Task: estimate the DFT (r2SCAN) result for elemental ruthenium in Fm-3m, #225.
Answer: average DOS within approximately ±0.2 eV of the Fermi level 1.069 states/eV per atom and mean magnitude of the group velocity on the Fermi surface 6.922 10⁵ m/s

Q: What does DFT (LDA) give for the (110) surface plane of TiHfN2 in P4/mmm, #123 (4.4 Å thin film)?
A: The average DOS within approximately ±0.2 eV of the Fermi level is 0.529 states/eV per atom.

Q: What does optB88-vdW give for the (110) surface plane of NbTaC2 in P4/mmm, #123 (8.9 Å thin film)?
A: The average DOS within approximately ±0.2 eV of the Fermi level is 0.422 states/eV per atom.

Q: What does DFT (LDA) give for the (110) surface plane of NiCoFe2B2 in Fmm2, #42 (7.0 Å thin film) (remark: doubtful)?
A: The average DOS within approximately ±0.2 eV of the Fermi level is 1.010 states/eV per atom and the maximum site-projected spin moment is 2.471 μ_B.

Q: What does DFT (r2SCAN) give for the (110) surface plane of fluorite-type platinum dialuminide (12.6 Å thin film) (remark: doubtful)?
A: The average DOS within approximately ±0.2 eV of the Fermi level is 0.369 states/eV per atom.

Task: estimate the DFT-PBE result for PdNiAu2 in P4/mmm.
Answer: average DOS within approximately ±0.2 eV of the Fermi level 1.157 states/eV per atom, mean magnitude of the group velocity on the Fermi surface 2.865 10⁵ m/s, spin polarization ratio near the Fermi energy -58.59 %, Voigt–Reuss–Hill shear modulus 26.40 GPa, VRH Young's modulus 74.95 GPa and elastic tensor component C11 165.4 GPa

Task: estimate the MS2 result for a nanosheet of MoTaS2Se2 in Cm, #8 (1-layer).
Answer: average DOS within approximately ±0.2 eV of the Fermi level 0.505 states/eV per atom

Q: What does AM05 give for cobalt digermanide in P-3m1, #164?
A: The average DOS within approximately ±0.2 eV of the Fermi level is 0.712 states/eV per atom and the maximum site-projected spin moment is 0.000 μ_B.